PBEsol predicts that Mg1 Mn2 Se2 Te1 (Imm2) (remark: not the ground state; without LO-TO splitting) has a top zone-centre optical mode of 268 cm⁻¹.
vdW-DF-C09 gives Nb1 P1 Si1 (P4/nmm) ([001]–[110] shear strain: +4.5%) (remark: without LO-TO splitting) a top zone-centre optical mode of 474 cm⁻¹.
PET-MAD-S 1.6 (machine-learned potential) predicts that Li2ScBiTe4 (P2/m) (remark: without LO-TO splitting) has a top zone-centre optical mode of 230 cm⁻¹.
Stillinger-Weber (force field) predicts that Hg1 S1 Te4 Zn4 (R3m) (uniaxial [1-100] strain of +1%) (remark: without LO-TO splitting) has a top zone-centre optical mode of 393 cm⁻¹.
PET-OMAD-S (machine-learned potential) predicts that CaCu4As2 (R-3m) (+2.25% shear strain between [0001] and [1-100]) (remark: without LO-TO splitting) has a top zone-centre optical mode of 222 cm⁻¹.
HSE06 gives L12 Ni₃In (remark: without LO-TO splitting) a top zone-centre optical mode of 251 cm⁻¹.
MACE-MPA-0 (machine-learned potential) gives Li1 Se2 Zr1 (P-3m1) (uniaxial [0001] strain of +0.75%) (remark: without LO-TO splitting) a top zone-centre optical mode of 297 cm⁻¹.
PET-MAD-S 1.6 (machine-learned potential) predicts that As2 Ca1 Sr2 (P-3m1) (remark: without LO-TO splitting) has a top zone-centre optical mode of 176 cm⁻¹.
HSE06 predicts that A15 Ti₃Pt (biaxially strained by -2% in the (111) plane) (remark: without LO-TO splitting) has a top zone-centre optical mode of 319 cm⁻¹.
HSE12s gives alpha-VIr (Cmmm) (remark: without LO-TO splitting) a top zone-centre optical mode of 409 cm⁻¹.
rVV10 predicts that B4 N1 P3 (Imm2) (biaxially strained by +3% in the (010) plane) (remark: without LO-TO splitting) has a top zone-centre optical mode of 985 cm⁻¹.
PET-MAD-S 1.6 (machine-learned potential) gives MgYAu2Cd2 (P-3m1) (+0.5% biaxial strain in the (0001) plane) (remark: without LO-TO splitting) a top zone-centre optical mode of 230 cm⁻¹.
r²SCAN predicts that Cd1 H6 Na1 Sc1 (P-6) (remark: without LO-TO splitting) has a top zone-centre optical mode of 1380 cm⁻¹.
r²SCAN predicts that Hg2 S1 Se4 Te1 Zn4 (Cm) (remark: without LO-TO splitting) has a top zone-centre optical mode of 264 cm⁻¹.
MACE-MPA-0 (machine-learned potential) gives Al2 Nb1 Rh1 (P4/mmm) (remark: without LO-TO splitting) a top zone-centre optical mode of 354 cm⁻¹.
SevenNet-0 (machine-learned potential) predicts that HfW2TiO8 (Imm2) (remark: without LO-TO splitting) has a top zone-centre optical mode of 646 cm⁻¹.
r²SCAN gives ordered Sn₀.₅Si₀.₅O₂ (Pnc2) (remark: without LO-TO splitting) a top zone-centre optical mode of 837 cm⁻¹.
r²SCAN gives Ge1 Ru4 Si3 Sr2 (Amm2) (pressure: 2.5 GPa) (remark: without LO-TO splitting) a top zone-centre optical mode of 421 cm⁻¹.
optPBE-vdW gives In4PAsSb2 (Pmm2) (remark: without LO-TO splitting) a top zone-centre optical mode of 264 cm⁻¹.
PBEsol predicts that Ag3 Cu2 Mg3 (P-62m) (remark: without LO-TO splitting) has a top zone-centre optical mode of 279 cm⁻¹.
HSE06 gives TiIn (P4/mmm) (on the lattice of MnIn) (remark: without LO-TO splitting) a top zone-centre optical mode of 211 cm⁻¹.
EAM (force field) gives Ag1 Ti2 (I4/mmm) (-1.5% [001] uniaxial strain, lateral dimensions fixed) (remark: without LO-TO splitting) a top zone-centre optical mode of 251 cm⁻¹.
SevenNet-0+D3(BJ) (machine-learned potential) predicts that Al1 Nb1 O4 (F-43m) (remark: without LO-TO splitting) has a top zone-centre optical mode of 1027 cm⁻¹.
PET-OMAD-S (machine-learned potential) gives As2 Au1 Ge1 (C2/m) (pressure: 5 GPa) (remark: without LO-TO splitting) a top zone-centre optical mode of 211 cm⁻¹.